Simulation summary

PET-OMat-S (machine-learned potential) predicts that AlBNP [P3m1] (-2% (0001) biaxial strain) has a lowest Γ-point phonon frequency excluding acoustic modes (imaginary reported as negative) of 195.9 cm⁻¹.

r²SCAN+D3(BJ) predicts that MgZn3S4 [P3m1] (+1.5% biaxial strain parallel to (0001), zero out-of-plane strain) has a lowest Γ-point phonon frequency excluding acoustic modes (imaginary reported as negative) of 54.46 cm⁻¹.

PBE predicts that Ca2SbCl [P3m1] has a lowest Γ-point phonon frequency excluding acoustic modes (imaginary reported as negative) of 66.60 cm⁻¹.

PET-OMat-S (machine-learned potential) gives TaSiC2 [P63mc] a lowest Γ-point phonon frequency excluding acoustic modes (imaginary reported as negative) of 50.26 cm⁻¹.

PET-OMat-S+D3(BJ) (machine-learned potential) predicts that BaNb2P2O11 [R-3m] has a lowest Γ-point phonon frequency excluding acoustic modes (imaginary reported as negative) of -102.0 cm⁻¹.

PET-OMat-S (machine-learned potential) gives V6PtSi [Pm-3] (-1.5% (001) biaxial strain) a lowest Γ-point phonon frequency excluding acoustic modes (imaginary reported as negative) of 131.5 cm⁻¹.

PET-MAD-S 1.6 (machine-learned potential) gives Pd2In [P63/mmc] a lowest Γ-point phonon frequency excluding acoustic modes (imaginary reported as negative) of -33.20 cm⁻¹.

PET-OMat-S (machine-learned potential) predicts that Y2TiAlO6 [Fm-3m] has a lowest Γ-point phonon frequency excluding acoustic modes (imaginary reported as negative) of -264.3 cm⁻¹.

PBE+D2 gives wurtzite GaP [P63mc] a lowest Γ-point phonon frequency excluding acoustic modes (imaginary reported as negative) of 70.33 cm⁻¹.

PET-OMAD-S (machine-learned potential) predicts that Be3La2P4 [P-6m2] (-0.75% biaxial strain in the (0001) plane) has a lowest Γ-point phonon frequency excluding acoustic modes (imaginary reported as negative) of -38.54 cm⁻¹.

MACE-MPA-0 (machine-learned potential) predicts that Ni6PbSb [P4/mmm] has a lowest Γ-point phonon frequency excluding acoustic modes (imaginary reported as negative) of 83.81 cm⁻¹.

CHGNet 0.3.0 (machine-learned potential) gives SnSi3 [R3m] a lowest Γ-point phonon frequency excluding acoustic modes (imaginary reported as negative) of 52.25 cm⁻¹.